## LaPtGaN [P4/nmm]
PBEsol results
density of states within about 0.2 eV of the Fermi level: 0.322 states/eV per atom
shear modulus (Hill average): 54.50 GPa
Young's modulus (Hill average): 144.6 GPa
elastic constant C11: 170.2 GPa
elastic constant C12: 122.8 GPa
elastic constant C13: 105.9 GPa

## Ta$_{2}$CrFe [Fm$\bar{3}$m, No. 225], +3% (001) biaxial strain, out-of-plane dimension fixed
TM results
density of states within about 0.2 eV of the Fermi level: 0.370 states/eV per atom
mean Fermi velocity: 3.257 10⁵ m/s
energy relative to the unstrained cell: 45.58 meV/atom
mean in-plane stress, positive in tension: 16.11 GPa